1. Ti3W4 (Fmmm, #69), [001] axis strained by +1.6%, remaining dimensions unchanged: PET-MAD-S 1.6 (machine-learned potential) energy relative to the unstrained cell 3.297 meV/atom, uniaxial stress, positive in tension 3.980 GPa
2. PtNiGeSi (Pmn2_1, #31), (100) in-plane biaxial strain of +2.4%: LDA energy relative to the unstrained cell 9.309 meV/atom, mean in-plane stress, positive in tension 4.217 GPa
3. Mo2S3Te (Imm2, #44), -0.8% [100] uniaxial strain: PBE+D3(BJ) energy relative to the unstrained cell 0.803 meV/atom, uniaxial stress, positive in tension -1.547 GPa
4. C54 titanium disilicide, +1.2% [010] uniaxial strain: PET-MAD-S 1.6 (machine-learned potential) energy relative to the unstrained cell 1.592 meV/atom, uniaxial stress, positive in tension 3.000 GPa
5. Ca3Hf3Cd2C2 (P-4m2, #115), (001) in-plane biaxial strain of -1.5%: CHGNet 0.3.0 (machine-learned potential) energy relative to the unstrained cell 5.183 meV/atom, mean in-plane stress, positive in tension -2.669 GPa
6. InGaS2 (P-6m2, #187), (0001) in-plane biaxial strain of +1.5%: PBE+D3(BJ) energy relative to the unstrained cell 3.252 meV/atom, mean in-plane stress, positive in tension 1.517 GPa
7. dinickel germanide (Pnma, #62), (010) in-plane biaxial strain of -1.5%: CHGNet 0.3.0 (machine-learned potential) energy relative to the unstrained cell 1.700 meV/atom, mean in-plane stress, positive in tension -1.737 GPa
8. InGa5P6 (Cm, #8), +1.2% [100]/[001] shear strain: GFN1-xTB (tight binding) energy relative to the unstrained cell 0.324 meV/atom, shear stress 0.375 GPa
9. WSeS (Cm), +2% biaxial strain in the (001) plane: PET-OMAD-S+D3(BJ) (machine-learned potential) energy relative to the unstrained cell 12.20 meV/atom, mean in-plane stress, positive in tension 5.391 GPa
10. Mg2STe (P3m1, #156), (11-20) in-plane biaxial strain of -2%: PBEsol energy relative to the unstrained cell 4.146 meV/atom, mean in-plane stress, positive in tension -1.089 GPa
11. LaYAl2O6 (I-42m, #121), (001) in-plane biaxial strain of +0.8%: PBEsol energy relative to the unstrained cell 1.283 meV/atom, mean in-plane stress, positive in tension 2.711 GPa
12. Li4NCl (R-3m), -3% biaxial strain in the (0001) plane: PBE energy relative to the unstrained cell 8.528 meV/atom, mean in-plane stress, positive in tension -3.772 GPa
13. Ba2LaSbO6 (R-3), +1.5% shear strain between [1-100] and [11-20]: PET-OMAD-S (machine-learned potential) energy relative to the unstrained cell 0.496 meV/atom, shear stress 0.648 GPa
14. AlGa3Sb4 (P-43m, #215), [111] axis strained by +2.4%, remaining dimensions unchanged: PBE energy relative to the unstrained cell 4.551 meV/atom, uniaxial stress, positive in tension 2.078 GPa
15. W2Mo2S7Se (P3m1, #156), (0001) in-plane biaxial strain of -1%: MACE-MPA-0+D3(BJ) (machine-learned potential) energy relative to the unstrained cell 3.708 meV/atom, mean in-plane stress, positive in tension -3.360 GPa
16. Mg3FeTe4 (P-4m2, #115), (110) in-plane biaxial strain of +3.6%: MACE-MPA-0 (machine-learned potential) energy relative to the unstrained cell 10.68 meV/atom, mean in-plane stress, positive in tension 1.436 GPa
17. titanium orthosilicate (Cmmm, #65), (001) in-plane biaxial strain of +1%: MACE-MPA-0+D3(BJ) (machine-learned potential) energy relative to the unstrained cell 2.485 meV/atom, mean in-plane stress, positive in tension 4.290 GPa
18. WCoGe (P-62m, #189), (10-10) in-plane biaxial strain of -2%: PET-OMat-S (machine-learned potential) energy relative to the unstrained cell 12.68 meV/atom, mean in-plane stress, positive in tension -7.461 GPa
19. YTaAg3Ga3 (P-4m2, #115), (110) in-plane biaxial strain of +1%: r2SCAN energy relative to the unstrained cell 1.799 meV/atom, mean in-plane stress, positive in tension 1.541 GPa
20. ZrTiO4 (Pmn21), +1% uniaxial strain along [100]: rigid-ion Morse (force field) energy relative to the unstrained cell 1.271 meV/atom, uniaxial stress, positive in tension 2.098 GPa
21. Ca2OsH6 (Fm-3m, #225), (110) in-plane biaxial strain of +1%: PBEsol energy relative to the unstrained cell 0.442 meV/atom, mean in-plane stress, positive in tension 1.317 GPa
22. Na3GdBr6 (R3, #146), +0.75% [0001] uniaxial strain: PET-OMat-S (machine-learned potential) energy relative to the unstrained cell 0.105 meV/atom, uniaxial stress, positive in tension 0.137 GPa
23. SnGeO4 (Cmmm, #65), -1.2% [010] uniaxial strain: r2SCAN energy relative to the unstrained cell 2.426 meV/atom, uniaxial stress, positive in tension -5.607 GPa
24. Hf2ZrCN2 (C2, #5), (001) in-plane biaxial strain of +2.4%: PBE (remark: doubtful) energy relative to the unstrained cell 21.06 meV/atom
25. Ga2Al4AsPSb4 (P3m1, #156), (0001) in-plane biaxial strain of -1.6%: PET-OMAD-S (machine-learned potential) energy relative to the unstrained cell 5.172 meV/atom, mean in-plane stress, positive in tension -1.990 GPa
26. Pt5Al3 (Pbam, #55), (001) in-plane biaxial strain of +1.2%: PET-OMat-S (machine-learned potential) energy relative to the unstrained cell 2.734 meV/atom, mean in-plane stress, positive in tension 2.447 GPa
27. Hg2Cd2SeSTe2 (Pmm2, #25), (001) in-plane biaxial strain of +1%: PET-OMat-S+D3(BJ) (machine-learned potential) energy relative to the unstrained cell 0.656 meV/atom, mean in-plane stress, positive in tension 0.340 GPa
28. Mo3SSe3Te2, sheet, -0.5% biaxial strain in its plane: PBEsol energy relative to the unstrained cell 0.769 meV/atom, mean in-plane stress, positive in tension -0.675 N/m
29. gamma′-TiCo3, (110) in-plane biaxial strain of -1%: PET-OMat-S (machine-learned potential) energy relative to the unstrained cell 2.530 meV/atom, mean in-plane stress, positive in tension -3.671 GPa
30. CoAg3 (Pmm2), -1.5% uniaxial strain along [100]: PET-OMat-S (machine-learned potential) energy relative to the unstrained cell 1.429 meV/atom, uniaxial stress, positive in tension -1.953 GPa
31. scandium aluminate (R3m, #160), [11-20] axis strained by +2%, remaining dimensions unchanged: PET-MAD-S 1.6 (machine-learned potential) energy relative to the unstrained cell 3.944 meV/atom, uniaxial stress, positive in tension 5.976 GPa
32. aluminium phosphate (I-4, #82), (001) in-plane biaxial strain of -1%: PBEsol energy relative to the unstrained cell 0.353 meV/atom, mean in-plane stress, positive in tension -0.325 GPa